With r2SCAN, we obtain for AgAlSiS4 [#82] a ρ_calc of 3.134 g/cc, an average nearest-neighbor distance of 2.210 angstrom, a unit-cell parameter a of 5.720 angstrom, a c-axis length of 9.431 angstrom and a mean distance d_avg of the 2 nearest atoms from the S site of 2.198 angstrom.